the reaction cyclo[CH(O)CHCHCHCHCH]* → C6H6* + O* on Mo(321) by r²SCAN+rVV10//rev-vdW-DF2 (remark: the same calculation in rev-vdW-DF2 missed its lab check) → activation barrier from the adsorbed reactant 0.25 eV
SiOCH modeled as methylated amorphous SiO2 with 2.8 Si-CH3 and 1.4 OH groups per nm², following O-H* + MoOCl4 → O-MoOCl3* + HCl, reaction MoOCl3* + H2 → MoHCl3(OH)*, 1.45 nm² cell, gas at 10 Pa by transition-state theory on ωB97M-V//r²SCAN+rVV10 (remark: not checked against measurements; one patch of a glass that a learned potential made; the reference surface relaxed to a lower form; the slab may have a lower form; with estimated vibrations) → log10 of the rate constant of the reaction from the adsorbed state in s⁻¹ (250 °C) -11.6
reduced-density amorphous InGaZnO4 (ρ = 5.53 g cm⁻³), O atom (neighbours In at 2.06 Å (which has 6 O), In at 2.14 Å (5 O), In at 2.16 Å (6 O), In at 2.42 Å (6 O)), defect-free, quenched sample 4 by r²SCAN ΔSCF (remark: not checked against measurements; a learned potential made the glass) → core-level O 1s binding-energy shift (relative to its element's mean in the defect-free film) -0.32 eV
W(110) with adsorbed CH3F and no other surface species or termination layer, coverage 0.88 per nm², intact by r²SCAN+rVV10 → deformation energy of the surface 0.04 eV, deformation energy of the adsorbate 0.03 eV, interaction energy of the deformed adsorbate and surface -0.55 eV, nonlocal dispersion term of the adsorption energy -0.19 eV, zero-point energy change on adsorption 0.03 eV, highest harmonic wavenumber of the adsorbate 3162 cm-1
V_O near the nitrided SiO2/polar-face 4H-SiC interface, 2.0 Å into the amorphous SiO2 from interface 1, the Si face, (0001), of 4H-SiC against nitrided SiO2, at a site bonded to 2 Si, Fermi level at the VBM of 4H-SiC, against O2 molecules by HSE06 (remark: one site in one model; probably a metastable form; not checked against measurements) → formation energy (charge +2) 2.12 eV, formation energy (charge +1) 5.16 eV
D022 vanadium trialuminide, D022 structure by LAK (remark: not checked against measurements) → Fermi surface area summed over both spins 3.25 Å⁻², mean Fermi velocity 2.69 ×10⁵ m/s, density of states at the Fermi level 0.189 states/(eV atom)
B1 tantalum monocarbide, r2SCAN structure by HSE06 + Boltzmann transport with a constant mean free path (remark: the same calculation in r2SCAN missed its lab check) → apparent carrier density from the size of the mean Hall coefficient at 295 K 6.38 ×10²² cm⁻³, Hall mobility at 295 K per nm of mean free path 1.40 cm²/(V s)
3C-silicon carbide in #216, B at the Si position, 3C polytype, charge 0, spin 1/2, about C3v symmetry, nucleus: Si with 4 C at 1.88 to 1.91 Å, 4.9 Å from the atom with the most spin, mean of 3 alike by HSE06 (remark: the isotropic part lacks core polarization) → isotropic ²⁹Si hyperfine coupling a -4.41 MHz, axial ²⁹Si hyperfine coupling b (A∥ = a + 2b) -2.29 MHz